We ran r2SCAN+rVV10 on PoSe8Sn3 [R-3m, no. 166] and found that its average Bader charge of Sn is 1.36 e, its average Bader charge of Po is 1.16 e and its average Bader charge of Se is -0.65 e.
When Au3Ba2BiIn4 [P-4m2, no. 115] is calculated with r²SCAN, the average Bader charge of Ba is 1.31 e, the average Bader charge of Au is -1.11 e, the average Bader charge of In is 0.27 e and the average Bader charge of Bi is -0.38 e.
When AgCl5Pb2 [C2/c, no. 15] is calculated with r2SCAN+rVV10, the average Bader charge of Ag is 0.60 e, the average Bader charge of Pb is 1.37 e and the average Bader charge of Cl is -0.67 e.
We ran r²SCAN on Fe4Hf5Ta [P4/mmm, no. 123] and found that its average Bader charge of Hf is 1.19 e, its average Bader charge of Ta is -0.75 e and its average Bader charge of Fe is -1.30 e.
We ran r²SCAN on Fe3Ni [P4/mmm] and found that its average Bader charge of Fe is 0.13 e and its average Bader charge of Ni is -0.40 e.
When Ag7F12Sr [Cm, no. 8] is calculated with r²SCAN, the average Bader charge of Ag is 0.98 e, the average Bader charge of Sr is 1.75 e and the average Bader charge of F is -0.72 e.
When Ba2N2Si [Cmce, no. 64] is calculated with r²SCAN, the average Bader charge of Ba is 1.38 e, the average Bader charge of Si is 1.42 e and the average Bader charge of N is -2.09 e.
We ran r2SCAN+rVV10 on Br6CaKTl [P-31c, no. 163] and found that its average Bader charge of K is 0.86 e, its average Bader charge of Tl is 1.18 e, its average Bader charge of Ca is 1.56 e and its average Bader charge of Br is -0.60 e.
When BiLiPb2Se4 [P2/m, no. 10] is calculated with r2SCAN+rVV10, the average Bader charge of Li is 0.91 e, the average Bader charge of Pb is 0.94 e, the average Bader charge of Bi is 1.14 e and the average Bader charge of Se is -0.98 e.
We ran r²SCAN on Sc8C3P2 [C2/m] and found that its average Bader charge of Sc is 1.47 e, its average Bader charge of C is -2.45 e and its average Bader charge of P is -2.23 e.
We ran r²SCAN on CoIr2NiTa2Zn2 [P-4m2, no. 115] and found that its average Bader charge of Ta is 1.47 e, its average Bader charge of Co is -0.14 e, its average Bader charge of Ni is -0.31 e, its average Bader charge of Ir is -1.57 e and its average Bader charge of Zn is 0.33 e.
When Li7Ni5O12 [C2, no. 5] is calculated with r2SCAN+U, the average Bader charge of Li is 0.90 e, the average Bader charge of Ni is 1.46 e and the average Bader charge of O is -1.14 e.
When In7Mg3 [C2/m, no. 12] is calculated with r²SCAN, the average Bader charge of Mg is 1.43 e and the average Bader charge of In is -0.61 e.
When InPd2RhSc4 [R-3m, no. 166] is calculated with r²SCAN, the average Bader charge of Sc is 1.55 e, the average Bader charge of Rh is -1.96 e, the average Bader charge of Pd is -1.60 e and the average Bader charge of In is -1.03 e.
We ran r²SCAN on Y5Pt2Au [I4/mcm] and found that its average Bader charge of Y is 1.50 e, its average Bader charge of Pt is -2.42 e and its average Bader charge of Au is -2.55 e.
We ran r²SCAN on GaLaPt2 [Pnma, no. 62] and found that its average Bader charge of La is 1.62 e, its average Bader charge of Pt is -1.05 e and its average Bader charge of Ga is 0.48 e.